Computed values

## K2RuW3O12 (R-3m, No. 166)
r2SCAN shifted to the HSE06 gap results
refractive index at 589 nm (across c): 2.33
refractive index at 589 nm (along c): 2.56

## K3Os2P3 (P21/m, No. 11)
DFT (r2SCAN) results
reflectance (450 nm): 27 %
reflectance (550 nm): 26 %
reflectance (633 nm): 25 %
reflectance (650 nm): 26 %